Computed values

r2SCAN+D3(BJ) predicts that SrGaSi (#187) has a volume per atom of 23 A^3/atom.
DFT (LDA) predicts that CdZn₂Te₃ (#156) (remark: without LO-TO splitting) has a highest phonon wavenumber at q = 0 (without LO–TO splitting) of 196 cm-1.